mercury arsenide (HgAs) (R-3m, rhombohedral) by r²SCAN+rVV10 => formation enthalpy 0.04 eV per atom
LaCrGeO5 (Pbam, orthorhombic) by r²SCAN+U => formation enthalpy -2.75 eV per atom
Cu2ZnAsS4 (I-42m, tetragonal) by r2SCAN => formation enthalpy -0.36 eV per atom
Ba2AtBrF2 (P4mm, tetragonal) by r²SCAN+rVV10 => formation enthalpy -3.27 eV per atom
rubidium manganese chromium sulfide (Rb2MnCrS4) (Fddd, orthorhombic) by r²SCAN+rVV10 => formation enthalpy -1.18 eV per atom
lithium iridium fluoride (LiIrF5) (C2/c, monoclinic) by r2SCAN => formation enthalpy -2.10 eV per atom
potassium barium lead oxide (K2BaPb3O8) (R3m, rhombohedral) by r2SCAN => formation enthalpy -1.44 eV per atom
intermetallic Ga3Sn2 (R-3m, rhombohedral) by r2SCAN => formation enthalpy 0.14 eV per atom
Bi3AsSe2 (C2/c, monoclinic) by r²SCAN+rVV10 => formation enthalpy -0.13 eV per atom
langbeinite K2Ni2(SO4)3 by r²SCAN+U => formation enthalpy -1.75 eV per atom
intermetallic V3MnGa (C2/m, monoclinic) by r2SCAN => formation enthalpy -0.17 eV per atom
C16H15N3OS (P-1, triclinic) by r²SCAN+rVV10 => formation enthalpy -0.05 eV per atom
rubidium lithium rhodium hydride (Rb2LiRhH6) (P-3m1, trigonal) by r2SCAN => formation enthalpy -0.47 eV per atom
NiSb(PO4)2 (P2_1/m, monoclinic) by r²SCAN+U => formation enthalpy -1.97 eV per atom
vanadium digermanide (P6_222, hexagonal) by r2SCAN => formation enthalpy -0.13 eV per atom
strontium neptunium zirconium nitride (Sr3NpZr2N6) (C2/m, monoclinic) by r2SCAN => formation enthalpy -1.50 eV per atom